Calculated properties

interstitial B at the Σ9(221)[1-10] STGB in CsCl-type RuAl (areal solute density 3.75 atoms/nm²) was studied in PBEsol + Landauer transport (remark: the same calculation in r2SCAN missed its lab check on pure metals' clean boundaries; may not be converged), where its solute-induced increase in specific grain boundary resistance equals 0.287 fΩ m², its area-specific resistance equals 1.11 fΩ m², its mean electron reflectance equals 60.4 % and its conductance per area from the Landauer formula equals 0.5462 ×10¹⁵ S/m². Al at the Ir(111)/TiN(111) coincidence interface with N-terminated TiN (1 solute per 1.02 nm², 16:13 surface unit cell match, twist angle 13.9°, TiN strain 0.8% and 0.8%) was studied in DFT (PBEsol) (remark: the same calculation in r2SCAN missed its lab check; an idealized interface, with no sites tried inside the TiN), where its Rice-Wang ΔW_sep per solute, solute retained on the cleaved Ir surface (< 0 embrittling) equals 0.04 eV. a freestanding (101)-oriented tetragonal ZrO2 (P42/nmc) thin film with a thickness of 5 cation layers (1 adsorbed HF per face per 45 Å² surface unit cell, indices based on a 3.6 × 3.6 × 5.2 Å unit cell) was studied in one-shot HSE06 on r2SCAN+rVV10 orbitals and geometries (remark: not checked against measurements; sensitive to the arrangement of H), where its Δ(E_vac − E_VBM) relative to the bare film (bulk VBM, mean of the two faces) equals 0.24 eV. Within rev-vdW-DF2, Al(CH3)2Cl adsorbed on Al/Co-terminated CoAl(110) precovered with 1.9 (EtCp) per nm² (A = 1.6 nm²) (remark: the program warned about an electronic state; it may split as it lands) is found to have a net adsorbate charge (Bader partitioning of the electron density) of -0.09 e, a ΔΦ_ads of 0.26 eV and an ω_max of the adsorbate (harmonic) of 2992 cm⁻¹.